{"compound": "HF2⁻-induced splitting of SiH(GeH3)(SiH3)-GeH3 (SiGe model cluster) at its Si–Ge bond under aqueous conditions", "system": "associative attack at 1 molar etchant, with 3 more water molecules included explicitly", "method": "ωB97M-V/C-PCM//B3LYP-D4", "remark": "this method missed its lab check", "Gibbs energy of the reactant complex relative to the separated reactants (25 °C) [kJ/mol]": 42.2, "Gibbs energy of the first transition state relative to the separated reactants (Si-F forms, 25 °C) [kJ/mol]": 65.8, "Gibbs energy of the first intermediate relative to the separated reactants (adduct, 25 °C) [kJ/mol]": 58.3, "Gibbs energy of the second intermediate relative to the separated reactants (with the bond broken and a new group on the center, 25 °C) [kJ/mol]": 85.6, "Gibbs energy of the third transition state relative to the separated reactants (2 H transfers, 25 °C) [kJ/mol]": 103.5, "Gibbs energy of the product complex relative to the separated reactants (25 °C) [kJ/mol]": -32.8}
{"compound": "Si-O bond breaking by OH⁻(aq) in a cluster model of hydrogen silsesquioxane (SiH2(OH)-OSiH3)", "system": "associative attack at 1 molar etchant, with 3 more water molecules included explicitly", "method": "DLPNO-CCSD(T)/CBS//B3LYP-D4 plus ωB97M-V/SMD solvation", "remark": "this method missed its lab check", "Gibbs energy of the reactant complex relative to the separated reactants (25 °C) [kJ/mol]": -15.6, "Gibbs energy of the first transition state relative to the separated reactants (Si-O forms and 2 H transfers, 25 °C) [kJ/mol]": 39.7, "Gibbs energy of the intermediate relative to the separated reactants (adduct, 25 °C) [kJ/mol]": 7.3, "Gibbs energy of the second transition state relative to the separated reactants (Si-O breaks, 25 °C) [kJ/mol]": 21.9, "Gibbs energy of the product complex relative to the separated reactants (25 °C) [kJ/mol]": -10.3}